{"formula": "tetragonal GaHfTe", "sg": "P4/nmm, #129", "xc": "PBE", "shear modulus [GPa]": 54, "Young's modulus [GPa]": 136}
{"formula": "tetragonal ThPbBi", "sg": "P4/nmm, #129", "xc": "r2SCAN+rVV10", "shear modulus [GPa]": 27, "Young's modulus [GPa]": 73}
{"formula": "rhombohedral KPbP", "sg": "R3m, #160", "xc": "r2SCAN+rVV10", "theoretical least direct gap [eV]": 0.88}
{"formula": "monoclinic Co3O5", "sg": "C2/c, #15", "xc": "r2SCAN+U", "formation energy [eV per atom]": -1.1}